| Crystal | Space group | System | Functional | Remark | Result |
|---|---|---|---|---|---|
| Rh$_3$MgB | C2, No. 5 | Zn-on-Mg substitution, 1/6 substitution | r2SCAN | - | density of states within about 0.4 eV of the Fermi level 0.627 states/eV per atom |
| Cu$_4$As$_4$ClF$_{19}$ | P1, No. 1 | - | r²SCAN+rVV10 | not the ground state | largest spin moment on one atom 0.789 μB |